1. Cs2NaTaTe4 (cesium sodium tantalum telluride) [Fddd]: r2SCAN+rVV10 V/N 43.6 Å³/atom
2. ZrSn2O6 (zirconium tin oxide) [P42/mnm]: HSE06 V/N 12.3 Å³/atom
3. ordered Na1.5Li1.5Sb [P3m1]: r2SCAN+rVV10 V/N 24.1 Å³/atom
4. AgCuZnSiTe4 [I-4]: HSE06+D3 V/N 27.0 Å³/atom